Formula  System  Method  Remark  Energy to remove a neutral HfCl fragment to infinity without any relaxation [eV]
hydroxylated monoclinic HfO2(-111), with 2.3 terminal OH and 2.3 bridging OH per nm², then modified (OH replaced by Cl: 3.1 per nm²)  recoil ejection of HfCl from the surface, kick along the outward normal to the group HfCl as a whole with ligands that it shared with its neighbours, which has 6 Hf-O, 1 Hf-Cl and 1 Cl-Hf bonds to the surface and whose Hf lies 2.51 Å below the highest atom, 1.31 nm² cell at 0 K  DFT-r2SCAN  not checked against measurements  21.74